DFT results

Q: What does optPBE-vdW give for a Mo_Ti center in L12 TiRh3 (1/8 substitution)?
A: The substitution energy is 1.27 eV.

Q: What does r²SCAN+rVV10 give for Ru substituting for Ir (site 2 of 3) in Sc3Ir2Ni (P-3m1) (1 in 12)?
A: The substitution energy is 0.70 eV.

Task: estimate the rev-vdW-DF2 result for Ta substituting for W (site 2 of 2) in Nb2W2S7Te (P3m1) (1 in 6) (remark: doubtful: it includes the strain energy of another functional's geometry).
Answer: substitution energy -1.19 eV

Task: estimate the PET-OMat-S (machine-learned potential) result for an Al_Cd center (site 2 of 2) in monoclinic Ba2Cd2As3 (C2/m) (1/12 substitution).
Answer: substitution energy -0.15 eV

Q: What does r2SCAN give for Si substituting for Ge in LaPd2GeSb (Cmme) (1 in 6)?
A: The substitution energy is -0.10 eV.

Q: What does LDA give for a Ga_Sn center (site 3 of 3) in orthorhombic Pb5Sn3S4Se4 (Pmm2) (1/6 substitution) (remark: doubtful: it includes the strain energy of another functional's geometry)?
A: The substitution energy is 0.24 eV.

Q: What does r2SCAN give for a Na_Pt center in cubic PtIn2 (Fm-3m) (1/8 substitution)?
A: The substitution energy is 2.85 eV.

Task: estimate the PBEsol result for a H_O center (site 3 of 4) in monoclinic BaTeO4 (P2_1/c) (1/32 substitution).
Answer: substitution energy 3.39 eV

Q: What does r²SCAN+SOC give for In substituting for Ti in Ti4O5 (I4/m) (1 in 16) (remark: doubtful: it includes the strain energy of another functional's geometry)?
A: The substitution energy is 4.84 eV.

Q: What does PBEsol give for a Sb_Te center in monoclinic Ga2SeTe2 (Cm) (1/14 substitution)?
A: The substitution energy is 1.03 eV.

Task: estimate the optB88-vdW result for Nb substituting for Sn in fluorite-type PtSn2 (Fm-3m) (1 in 16) (remark: doubtful).
Answer: substitution energy -0.05 eV

Q: What does LDA give for Te substituting for As (site 2 of 2) in Ga7P3As4 (R3) (1 in 8) (remark: doubtful: it includes the strain energy of another functional's geometry)?
A: The substitution energy is 1.07 eV.